Calculated properties

Within HSE06 on r2SCAN geometries, an O atom (bonded to 1 In and 2 Ga; 3.48 Å from the defect) at an O vacancy (charge 0; the missing O was bonded to 1 In, 1 Ga and 1 Zn; nearest metals Ga at 1.6 Å, In at 1.8 Å, Zn at 1.9 Å, Zn at 3.1 Å and Zn at 3.1 Å) in amorphous InGaZnO4 of low density (5.53 g/cm³) (remark: such values missed their lab check; a learned potential made the glass; includes a lasting rearrangement of the glass) is found to have a quadrupole coupling C_Q of ¹⁷O of 5.11 MHz.